Calculated properties

Zr2Ti3C4N (Immm) by SCAN+rVV10 (remark: doubtful: it includes the strain energy of another functional's geometry) -> formation energy referenced to the Immm phases of Ti5C4N and Zr5C4N 74.47 meV atom⁻¹